Calculated properties

a-InGaZnO (In:Ga:Zn = 2:1:1), In atom (bonded to 5 O at 2.08 to 2.33 Å), quenched structure 5, no defects | LAK on r²SCAN geometries (remark: such values missed their lab check, which had only other elements; a learned potential made the glass; the sign means little, as η is near 1) | ¹¹⁵In nuclear quadrupole coupling constant (C_Q): -139 MHz
a-InGaZnO (In:Ga:Zn = 3:1:1), In atom (bonded to 6 O; 3.24 Å from the defect) at an O vacancy holding one H (charge -1; as H on metal; the missing O was bonded to 3 In; nearest metals In at 1.8 Å, In at 1.9 Å, In at 2.1 Å, Ga at 3.5 Å and In at 3.7 Å) | HSE06 on r²SCAN geometries (remark: such values missed their lab check, which had only other elements; a learned potential made the glass; it may ionize in a larger cell; metals trap two of the electrons, and in HSE06 such forms are almost never as stable as charge +1) | ¹¹⁵In nuclear quadrupole coupling constant (C_Q): -173 MHz
amorphous ternary oxide containing indium and zinc in a mole ratio of 1 to 1, In atom (with a share of the trapped electrons; neighbours O at 2.16, 2.17 and 2.25 Å; nearest metal In at 2.93 Å; 4.36 Å from the defect) at interstitial H (charge -1; as a hydroxyl; nearest metals Zn at 2.5 Å, In at 2.6 Å, In at 2.7 Å, Zn at 2.8 Å and In at 2.8 Å) | HSE06 on r²SCAN geometries (remark: such values missed their lab check, which had only other elements; a learned potential made the glass; it may ionize in a larger cell; metals trap two of the electrons, and in HSE06 such forms are almost never as stable as charge +1; includes a lasting rearrangement of the glass) | ¹¹⁵In nuclear quadrupole coupling constant (C_Q): 249 MHz | EFG asymmetry parameter η: 0.68
amorphous InGaZnO4, In atom (bonded to 5 O; 3.97 Å from the defect) at an O vacancy holding one H (charge +1; as H on metal; the missing O was bonded to 1 In, 1 Ga and 2 Zn; nearest metals Ga at 1.9 Å, In at 2.3 Å, Zn at 2.6 Å, Zn at 3.1 Å and In at 3.6 Å) | LAK on r²SCAN geometries (remark: such values missed their lab check, which had only other elements; a learned potential made the glass; includes a lasting rearrangement of the glass) | ¹¹⁵In nuclear quadrupole coupling constant (C_Q): -150 MHz
a-InGaZnO (In:Ga:Zn = 1:2:1), In atom (with a share of the trapped electrons; neighbours O at 2.18, 2.22, 2.32 and 2.38 Å; nearest metal Zn at 2.67 Å; 1.62 Å from the defect) at an O vacancy holding one H (charge -1; as H on metal; the missing O was bonded to 3 Ga; nearest metals In at 1.6 Å, Zn at 1.7 Å, In at 2.6 Å, Ga at 2.7 Å and Zn at 3.9 Å) | HSE06 on r²SCAN geometries (remark: such values missed their lab check, which had only other elements; a learned potential made the glass; metals trap two of the electrons, and in HSE06 such forms are almost never as stable as charge +1) | ¹¹⁵In nuclear quadrupole coupling constant (C_Q): -310 MHz | EFG asymmetry parameter η: 0.43
a-InGaZnO (In:Ga:Zn = 3:2:1), In atom (bonded to 5 O; 2.98 Å from the defect) at an O vacancy (charge +2; the missing O was bonded to 2 In and 2 Ga; nearest metals In at 2.2 Å, Ga at 2.2 Å, Ga at 2.3 Å, In at 2.4 Å and In at 3.0 Å) | HSE06 on r²SCAN geometries (remark: such values missed their lab check, which had only other elements; a learned potential made the glass; includes a lasting rearrangement of the glass; the sign means little, as η is near 1) | ¹¹⁵In nuclear quadrupole coupling constant (C_Q): 282 MHz
a-InGaZnO (In:Ga:Zn = 3:1:2), In atom (bonded to 5 O at 2.07 to 2.26 Å), quenched structure 2, no defects | DFT (r2SCAN) (remark: such values missed their lab check, which had only other elements; a learned potential made the glass) | ¹¹⁵In nuclear quadrupole coupling constant (C_Q): 230 MHz | EFG asymmetry parameter η: 0.48
a-InGaZnO (In:Ga:Zn = 5:1:3), In atom (bonded to 6 O at 2.12 to 2.38 Å), quenched structure 1, no defects | DFT (r2SCAN) (remark: such values missed their lab check, which had only other elements; a learned potential made the glass; the sign means little, as η is near 1) | ¹¹⁵In nuclear quadrupole coupling constant (C_Q): 150 MHz | EFG asymmetry parameter η: 0.94
a-InGaZnO (In:Ga:Zn = 5:1:6), In atom (bonded to 6 O at 2.08 to 2.45 Å), quenched structure 3, no defects | LAK on r²SCAN geometries (remark: such values missed their lab check, which had only other elements; a learned potential made the glass) | ¹¹⁵In nuclear quadrupole coupling constant (C_Q): 227 MHz
a-InGaZnO (In:Ga:Zn = 2:1:2), In atom (neighbours O at 2.03, 2.04, 2.07 and 2.08 Å; nearest metal Ga at 3.01 Å; 2.4 Å from the defect) at an O vacancy (charge +2; the missing O was bonded to 2 In and 1 Zn; nearest metals In at 2.3 Å, In at 2.4 Å, Zn at 2.8 Å, In at 2.8 Å and In at 3.1 Å) | LAK on r²SCAN geometries (remark: such values missed their lab check, which had only other elements; a learned potential made the glass) | ¹¹⁵In nuclear quadrupole coupling constant (C_Q): -227 MHz | EFG asymmetry parameter η: 0.50
amorphous ternary oxide containing indium and zinc in a mole ratio of 1 to 3, In atom (bonded to 6 O at 2.13 to 2.38 Å), quenched structure 2, no defects | r²SCAN with semicore states (remark: such values missed their lab check, which had only other elements; a learned potential made the glass) | ¹¹⁵In nuclear quadrupole coupling constant (C_Q): 136 MHz
a-InGaZnO (In:Ga:Zn = 10:1:1), In atom (bonded to 5 O; 3.47 Å from the defect) at an O vacancy (charge +2; the missing O was bonded to 3 In; nearest metals In at 2.3 Å, In at 2.5 Å, In at 3.0 Å, In at 3.2 Å and In at 3.5 Å) | LAK on r²SCAN geometries (remark: such values missed their lab check, which had only other elements; a learned potential made the glass; the sign means little, as η is near 1) | ¹¹⁵In nuclear quadrupole coupling constant (C_Q): -299 MHz
amorphous In-Ga oxide (In:Ga = 3:1), In atom (bonded to 7 O; 3.97 Å from the defect) at an O vacancy holding one H (charge +1; as H on metal; the missing O was bonded to 2 In and 1 Ga; nearest metals Ga at 1.8 Å, In at 2.6 Å, In at 2.6 Å, Ga at 2.9 Å and In at 3.6 Å) | LAK on r²SCAN geometries (remark: such values missed their lab check, which had only other elements; a learned potential made the glass) | ¹¹⁵In nuclear quadrupole coupling constant (C_Q): -118 MHz
a-InGaZnO (In:Ga:Zn = 1:1:2), In atom (bonded to 7 O at 2.12 to 2.52 Å), quenched structure 5, no defects | LAK on r²SCAN geometries (remark: such values missed their lab check, which had only other elements; a learned potential made the glass) | ¹¹⁵In nuclear quadrupole coupling constant (C_Q): -114 MHz
amorphous ternary oxide containing indium and gallium in a mole ratio of 1 to 1, In atom (bonded to 5 O; 3.90 Å from the defect) at an O vacancy holding one H (charge +1; as H on metal; the missing O was bonded to 1 In and 3 Ga; nearest metals Ga at 1.8 Å, In at 2.0 Å, Ga at 2.5 Å, Ga at 2.7 Å and Ga at 3.0 Å) | HSE06 on r²SCAN geometries (remark: such values missed their lab check, which had only other elements; a learned potential made the glass) | ¹¹⁵In nuclear quadrupole coupling constant (C_Q): 189 MHz
a-InGaZnO (In:Ga:Zn = 4:2:3), In atom (bonded to 5 O and 1 H; to 5 O without the defect; 1.93 Å from the defect) at interstitial H (charge -1; as H on metal; nearest metals In at 1.9 Å, In at 1.9 Å, Ga at 2.8 Å, Ga at 2.9 Å and In at 3.2 Å) | HSE06 on r²SCAN geometries (remark: such values missed their lab check, which had only other elements; a learned potential made the glass; usually not the lowest form at this charge) | ¹¹⁵In nuclear quadrupole coupling constant (C_Q): -183 MHz